First-principles data

formula  space group  functional  remark  result
MgPbSSe  R3m, No. 160  PET-OMAD-S (machine-learned potential)  -  elastic stiffness constant C44 39.60 GPa; ν (Hill average) 0.275; isotropic aggregate V_P 4.012 km s⁻¹; v_t (polycrystal) 2.236 km s⁻¹; elastic-constant Debye temperature T_D 261.2 K
chalcopyrite MgSnP2  -  r2SCAN  -  elastic stiffness constant C44 41.98 GPa; maximum phonon frequency at Γ (simulation cell) 365.6 cm⁻¹; ν (Hill average) 0.296; isotropic aggregate V_P 5.499 km s⁻¹; v_t (polycrystal) 2.958 km s⁻¹; elastic-constant Debye temperature T_D 336.5 K
ordered W0.5Mo2.5Pt  P-4m2, No. 115  PBEsol  -  elastic stiffness constant C44 56.78 GPa; ν (Hill average) 0.354; isotropic aggregate V_P 5.433 km s⁻¹; v_t (polycrystal) 2.585 km s⁻¹; elastic-constant Debye temperature T_D 349.0 K
YGa4ScN6  P3m1, No. 156  SevenNet-l3i5 (machine-learned potential)  doubtful: the cell is unstable against strain in DFT  elastic stiffness constant C44 31.61 GPa; ν (Hill average) 0.344; isotropic aggregate V_P 6.602 km s⁻¹; v_t (polycrystal) 3.218 km s⁻¹; elastic-constant Debye temperature T_D 454.6 K
Ba3La  P-6m2, No. 187  SevenNet-0 (machine-learned potential)  -  elastic stiffness constant C44 3.18 GPa; ν (Hill average) 0.337; isotropic aggregate V_P 1.923 km s⁻¹; v_t (polycrystal) 0.955 km s⁻¹; elastic-constant Debye temperature T_D 84.28 K
Hg5Zn2Te7  I-4m2, No. 119  PBEsol  -  elastic stiffness constant C44 22.75 GPa; ν (Hill average) 0.338; isotropic aggregate V_P 2.971 km s⁻¹; v_t (polycrystal) 1.469 km s⁻¹; elastic-constant Debye temperature T_D 153.8 K
GaAl4P2As3  R3m  PET-OMat-S (machine-learned potential)  -  elastic stiffness constant C44 37.46 GPa; ν (Hill average) 0.252; estimated Vickers hardness (empirical correlation) 6.396 GPa; isotropic aggregate V_P 6.099 km s⁻¹; v_t (polycrystal) 3.513 km s⁻¹; elastic-constant Debye temperature T_D 411.6 K
PtPd  P-6m2, No. 187  PET-OMAD-S (machine-learned potential)  -  elastic stiffness constant C44 29.41 GPa; ν (Hill average) 0.404; isotropic aggregate V_P 4.215 km s⁻¹; v_t (polycrystal) 1.694 km s⁻¹; elastic-constant Debye temperature T_D 232.7 K